First-principles data

Rb4O [P2/c] was studied in optB86b-vdW, where its net spin moment equals 0.00 Bohr magnetons per atom.
SrHo2PtO5 [P4/mbm] was studied in DFT-r2SCAN, where its volume per atom equals 13.3 Å^3/atom.
Within r²SCAN+U, Tl5V3O12 [Ia-3d] is found to have a four-phonon scattering fraction for heat-carrying modes at 300 K from the Boltzmann transport equation with r2SCAN+U of 11.0 %.
Within DFT-r2SCAN, NaLaAl4Si4 [C2/m] is found to have a formation energy from the elements of -0.27 eV per atom.